With SCAN+rVV10, we obtain for neutral zinc on the cadmium site in ordered Cd0.25Zn0.75Te (P1) (32-atom cell, μ_i = μ_i(pure element)) (remark: doubtful: it includes the strain energy of another functional's geometry) an E_f of 0.02 eV. With WC, we obtain for a neutral Bi-on-La antisite (site 1 of 3) in La7Bi3N2 (I4/mmm) (24-atom cell, from the pure elements) (remark: doubtful: it includes the strain energy of another functional's geometry) an E_f of 0.54 eV.